Calculated properties

Ti4C3N [R-3m] | GGA-PBEsol | volume: 9.8 Å³/atom
Zr5C2N3 [R-3m], biaxial ε_∥ = -2.25%, (0001) plane | GGA-PBE | volume: 12.1 Å³/atom
NbZrPb2O6 [P4/mmm], under uniaxial strain of +1% in the [001] direction | GGA-PBE | volume: 14.3 Å³/atom
InPt5As [P4/mmm] | GGA-PBE | volume: 16.8 Å³/atom